[r²SCAN+rVV10] Ca5GeBi2 (space group Pnma): energy spacing of the two uppermost valence bands = 0.10 eV
[r²SCAN+rVV10] Ag(NH3)I (space group P21/m): energy spacing of the two uppermost valence bands = 0.00 eV